Computed values

At the r2SCAN+rVV10 level, MgZn4O5 in P3m1 shows a volume per atom of 11.7 Å^3/atom.
According to r2SCAN, tetragonal TbPd5Sb in P4/mmm has a volume per atom of 18.0 Å^3/atom.
According to r2SCAN, BaPd$_2$Sb$_2$ in I4/mmm has a volume per atom of 25.0 Å^3/atom.
According to optB86b-vdW, molybdenum sulfide selenide (MoSeS) in P-3m1 has a volume per atom of 19.2 Å^3/atom.
According to HSE06, Ba$_8$Ca$_7$La$_8$Bi$_8$ZnO$_{48}$ in C2/m has a volume per atom of 15.2 Å^3/atom.
At the r2SCAN+rVV10 level, Sr$_2$Pd$_2$Sn in Fdd2 shows a volume per atom of 25.4 Å^3/atom.
According to r2SCAN+rVV10, CaZrV$_2$O$_8$ in I-4m2 has a volume per atom of 12.5 Å^3/atom.
At the r2SCAN level, HfCoSn in F-43m (no spin) shows a volume per atom of 18.8 Å^3/atom.